| crystal | symmetry | case | functional | remark | result |
|---|---|---|---|---|---|
| CoNiSi(110) | F-43m, No. 216 | film 3.8 angstroms in thickness | DFT (PBE) | - | near-Fermi-level density of states (DOS, window half-width ≈ 0.2 eV) 1.437 states/eV per atom; near-EF spin polarization -45.49 %; largest local spin magnetic moment μ_spin 1.171 Bohr magnetons |
| NbSiAs(100) | P4/nmm, No. 129 | film 10.5 angstroms in thickness | DFT (PBE) | - | mean nearest-neighbour distance 2.587 angstrom; separation of the film's two opposite outermost atomic planes 8.748 angstrom; shortest interatomic distance 2.447 angstrom |
| ordered In0.5Ga0.5Se | R3m, No. 160 | Si substitutional on Ga, 1 of 7 replaced | PBE+D3(BJ) | - | calculated max. energy gap near EF 0.223 eV; calculated E_gap (HOMO-LUMO) 0.000 eV |
| SiO2 | P21 | Sb substituting for Si (site 2 of 2), 1 in 12 | PET-OMat-S (machine-learned potential) | - | ΔE_sub 6.01 eV |
| ordered Hg0.8Zn0.2Te | I-4m2, No. 119 | - | Stillinger-Weber (force field) | - | lowest ω_opt(Γ) (< 0 if imaginary) 28.87 1/cm |
| ordered In0.25Ga0.75As0.75P0.25 | Amm2, No. 38 | - | DFT (PBEsol) | - | V/N 23.4 Å³/atom |
| VTaNbC3 | P-1, No. 2 | neutral Nb on the Ta site, 24-atom cell, μi = μi(pure element) | r2SCAN meta-GGA | doubtful: it includes the strain energy of another functional's geometry | defect formation enthalpy ΔHf 0.10 eV |
| NiAl3 (nickel trialuminide) | R-3m, No. 166 | (11-20)-oriented surface, film 8.6 angstroms in thickness | DFT (PBE) | - | γ_surf 1.23 J m-2 |